compound; symmetry; case; functional; remark; formation energy [eV]
tetragonal SnGaAg2Sr; I4mm, tetragonal; neutral gallium on the silver site (Ga_Ag), 25-atom cell, chemical potentials of the pure elements; BEEF-vdW; doubtful: it includes the strain energy of another functional's geometry; -0.3